DFT results

r2SCAN+rVV10 run on cubic Pt(110)/cubic BeS(110) (remark: this method failed a lab check: work of separation) finished: W_sep = 1.72 J m-2